DFT results

1. Sr12AgPt3 [R-3]: MACE-MPA-0 (machine-learned potential) v_t (polycrystal) 1.559 km s⁻¹, θ_D from elastic constants 146.2 K